Calculated properties

## ReIrCu2P6 (R-3), at 4 GPa
PBEsol results
average DOS within approximately ±0.2 eV of the Fermi level: 0.442 states/eV per atom

## tetragonal ordered Hf0.25Zr0.75O2 (#111)
MACE-MPA-0 (machine-learned potential) results
heat of formation: -3.54 eV/atom